gas-phase oxidative-addition pathway from Mo(CO)5 + CH4 to MoH(CH3)(CO)5 by CCSD(T)//ωB97X-D3(BJ) (remark: the same calculation in ωB97M-V missed its lab check on transition metals' reaction enthalpies) -> enthalpy of reaction at 298 K 72.2 kJ mol⁻¹
gas-phase reaction Si(CH3)2(N(CH3)2)2 + cyclo[NHSiH2NHSiH2] → Si(CH3)2(N(CH3)2)(cyclo[NSiH2NHSiH2]) + HN(CH3)2, second reactant: a molecular model of a silazane ring of two Si; surface modeled: silicon nitride by PBE0-D3(BJ)//ωB97X-D3(BJ) (remark: not checked against measurements; a structure keeps a stray imaginary mode) -> enthalpy of reaction at 298 K -29.1 kJ mol⁻¹
the gas-phase reaction WOI → WI + O by ωB97M-V//PBE0-D3(BJ) (remark: not checked against measurements) -> reaction enthalpy at 298 K 705.1 kJ mol⁻¹
gas-phase oxidative-addition pathway from RhCl(CO) + N2H4 to Rh(NH2)2Cl(CO) by PW6B95-D3(BJ)//ωB97X-D3(BJ) (remark: the same calculation in ωB97M-V missed its lab check on transition metals' reaction enthalpies) -> enthalpy of reaction at 298 K -164.9 kJ mol⁻¹
gas-phase reaction Fe(acac)3 + NH3 → Fe(NH2)(acac)2 + Hacac, acac: acetylacetonato by PBE0-D3(BJ) (remark: not checked against measurements; a ground state's spin is unsure) -> reaction enthalpy at 298 K 85.9 kJ mol⁻¹, reaction entropy at 298 K and 1 bar 58 J/(mol K)
gas-phase ligand-exchange reaction BCl3 + SiH3N(CH3)2 → BCl2N(CH3)2 + SiH3Cl by ωB97M-V//ωB97X-D3(BJ) (remark: not checked against measurements) -> enthalpy of reaction at 298 K -107.6 kJ mol⁻¹, reaction Gibbs free energy (T = 100 °C, p = 1 bar) -103.1 kJ mol⁻¹, reaction Gibbs free energy (T = 200 °C, p = 1 bar) -101.8 kJ mol⁻¹, reaction Gibbs free energy (T = 300 °C, p = 1 bar) -100.4 kJ mol⁻¹, reaction Gibbs free energy (T = 400 °C, p = 1 bar) -99.0 kJ mol⁻¹
gas-phase reaction InMe2(iBu) → InHMe2 + Me2C=CH2 by r²SCAN-D4//PBE0-D3(BJ) (remark: not checked against measurements) -> reaction enthalpy at 298 K 83.4 kJ mol⁻¹
gas-phase oxidative-addition pathway from RhCl(PF3)2 + SiH4 to RhH(SiH3)Cl(PF3)2 by ωB97M-V//ωB97X-D3(BJ) (remark: this method missed its lab check on transition metals' reaction enthalpies) -> enthalpy of reaction at 298 K -85.4 kJ mol⁻¹, reaction Gibbs free energy (T = 100 °C, p = 1 bar) -35.8 kJ mol⁻¹, reaction Gibbs free energy (T = 200 °C, p = 1 bar) -22.0 kJ mol⁻¹, reaction Gibbs free energy (T = 300 °C, p = 1 bar) -8.3 kJ mol⁻¹, reaction Gibbs free energy (T = 400 °C, p = 1 bar) 5.3 kJ mol⁻¹
gas-phase reaction Nb((CH3)3CN)(N(CH3)2)3 → Nb((CH3)3CN)(CH3NCH2)(N(CH3)2) + HN(CH3)2 by CCSD(T)//PBE0-D3(BJ) (remark: not checked against measurements) -> reaction enthalpy at 298 K 229.4 kJ mol⁻¹
homogeneous gas-phase protolytic reaction between SiH(CH3)3 and HCl producing SiHCl(CH3)2 and CH4 by CCSD(T)//ωB97X-D3(BJ) -> enthalpy of reaction at 298 K -105.9 kJ mol⁻¹
gas-phase reaction TiBr3 → TiBr2 + Br by CCSD(T)//PBE0-D3(BJ) (remark: not checked against measurements) -> reaction enthalpy at 298 K 370.9 kJ mol⁻¹
gas-phase reaction Cd(OiPr)2 → CdH(OiPr) + Me2CO by CCSD(T)//PBE0-D3(BJ) (remark: not checked against measurements) -> reaction enthalpy at 298 K 45.2 kJ mol⁻¹
gas-phase reaction B(OiPr)3 → BH(OiPr)2 + Me2CO by PBE0-D3(BJ) (remark: not checked against measurements) -> reaction enthalpy at 298 K 174.8 kJ mol⁻¹, reaction entropy at 298 K and 1 bar 206 J/(mol K)
gas-phase oxidative addition Ru(chd)(CO)2 + SiH2Cl2 → RuH(SiHCl2)(chd)(CO)2, chd: 1,3-cyclohexadiene by ωB97M-V//ωB97X-D3(BJ) (remark: this method missed its lab check on transition metals' reaction enthalpies; a species has a lower, rearranged form; the bond is only partly broken in the product) -> enthalpy of reaction at 298 K -135.3 kJ mol⁻¹, reaction Gibbs free energy (T = 100 °C, p = 1 bar) -64.8 kJ mol⁻¹, reaction Gibbs free energy (T = 200 °C, p = 1 bar) -45.3 kJ mol⁻¹, reaction Gibbs free energy (T = 300 °C, p = 1 bar) -25.9 kJ mol⁻¹, reaction Gibbs free energy (T = 400 °C, p = 1 bar) -6.6 kJ mol⁻¹
gas-phase reaction WOBr4 → WOBr3 + Br by ωB97M-V//PBE0-D3(BJ) (remark: not checked against measurements) -> reaction enthalpy at 298 K 178.0 kJ mol⁻¹
the gas-phase ligand exchange TiBr4 + SiH3N(CH3)2 → Ti(N(CH3)2)Br3 + SiH3Br by ωB97M-V//ωB97X-D3(BJ) (remark: not checked against measurements) -> enthalpy of reaction at 298 K -14.9 kJ mol⁻¹, reaction Gibbs free energy (T = 100 °C, p = 1 bar) -17.6 kJ mol⁻¹, reaction Gibbs free energy (T = 200 °C, p = 1 bar) -18.2 kJ mol⁻¹, reaction Gibbs free energy (T = 300 °C, p = 1 bar) -18.9 kJ mol⁻¹, reaction Gibbs free energy (T = 400 °C, p = 1 bar) -19.5 kJ mol⁻¹
gas-phase reaction Al(CH3CH(CH3)O)(CH3)2 + Si(NH2)(OSiH3)3 → Al(NHSi(OSiH3)3)(CH3)2 + CH3CH(CH3)OH, second reactant: a molecular model of an amino group on oxide; surface modeled: silicon oxynitride by r²SCAN-D4//ωB97X-D3(BJ) (remark: not checked against measurements; the pair has a much lower bound form, so the molecule may stay on the site instead; the new group bends back onto the metal, which a surface may not allow) -> enthalpy of reaction at 298 K 26.5 kJ mol⁻¹
gas-phase reaction YCp3 + H2O → YCp2(OH) + CpH by CCSD(T)//PBE0-D3(BJ) (remark: not checked against measurements) -> reaction enthalpy at 298 K 25.0 kJ mol⁻¹
gas-phase reaction GeMe3(NEtMe) → GeMe3(NHMe) + C2H4 by ωB97M(2)//PBE0-D3(BJ) (remark: not checked against measurements) -> reaction enthalpy at 298 K 79.3 kJ mol⁻¹
gas-phase reaction SiH3(CH2tBu) → SiH2 + neopentane by PBE0-D3(BJ) -> reaction enthalpy at 298 K 229.0 kJ mol⁻¹, reaction entropy at 298 K and 1 bar 137 J/(mol K)
the gas-phase reaction Ni(CO)4 → Ni(CO)3 + CO by optB88-vdW//PBE0-D3(BJ) (remark: the same calculation in ωB97M-V missed its lab check) -> reaction enthalpy at 298 K 116.4 kJ mol⁻¹
gas-phase reaction HfCl4 + SiH(NH2)3 → HfHCl3 + SiCl(NH2)3, second reactant: a molecular model of a hydride on nitride; surface modeled: silicon nitride by ωB97M-V//ωB97X-D3(BJ) (remark: not checked against measurements; the pair has a much lower bound form, so the molecule may stay on the site instead) -> enthalpy of reaction at 298 K 77.4 kJ mol⁻¹, reaction Gibbs free energy (T = 100 °C, p = 1 bar) 72.4 kJ mol⁻¹, reaction Gibbs free energy (T = 200 °C, p = 1 bar) 70.7 kJ mol⁻¹, reaction Gibbs free energy (T = 300 °C, p = 1 bar) 69.0 kJ mol⁻¹, reaction Gibbs free energy (T = 400 °C, p = 1 bar) 67.1 kJ mol⁻¹
gas-phase reaction Mo(MeCp)(CO)2(NO) + H2 → MoH(CO)2(NO) + MeCpH by CCSD(T)//PBE0-D3(BJ) (remark: not checked against measurements) -> reaction enthalpy at 298 K 320.6 kJ mol⁻¹
gas-phase reaction MoO2F2 + NH3 → MoO2F(NH2) + HF by CCSD(T)//PBE0-D3(BJ) (remark: not checked against measurements) -> reaction enthalpy at 298 K 32.7 kJ mol⁻¹